Calculated properties

β-Si₃N₄(0001) surface with 6.0 NH₂ and 6.0 NH groups per nm², surface N atom (bonded to 2 H, and to Mo of the adsorbate; donating 2 H bonds to N; 1.0 Å above the adsorbate-free surface's top heavy atom) beside reacted MoF6 (split into F5H2MoN (with NH2 from the slab, with no bond to the surface) and F (on Si)), θ = 0.67 nm⁻² by r2SCAN on r2SCAN+rVV10 geometries (remark: other products may be lower) → ground-state q_Bader(N) -1.25 e
GaN (gallium mononitride), Hᵢ–Si_{Ga} pair, net charge 0 e by DFT (r2SCAN) → Bader charge of one N atom 1.8 Å from the defect center -1.80 e, mean Bader charge on 2 N atoms at 1.9 Å from the defect centre -1.82 e, mean Bader charge on 2 Ga atoms at 2.3 Å from the defect centre 1.63 e, Bader charge of one N atom 2.7 Å from the defect center -1.77 e, mean Bader charge on 2 Ga atoms at 2.7 Å from the defect centre 1.61 e, mean Bader charge on 3 N atoms at 2.9 Å from the defect centre -1.60 e